At the rev-vdW-DF2 level, Co(acac)2 adsorbed on Si-terminated CoSi2(111) precovered with 4.0 CH3 per nm² (1.49 nm² cell, acac: acetylacetonate) (remark: the surface itself rearranges) shows a longest Co-O bond length in the adsorbate of 1.92 angstrom and a longest C-O bond length in the adsorbate of 1.51 angstrom.